Simulation summary

HSE06+D3 run on Cs4LiAg3Te2S2 [P2] finished: magnetic moment per atom = 0.00 μ_B/atom
r2SCAN run on MgN6Sc5 [C2/m, monoclinic] finished: G = 137 GPa, Young's modulus (Y) = 334 GPa
r2SCAN run on Co2NiSi6 [P-3m1] finished: K0 = 192 GPa
r²SCAN+rVV10 run on Cl2FGa [Immm, orthorhombic] finished: magnetic moment per atom = 0.00 μ_B/atom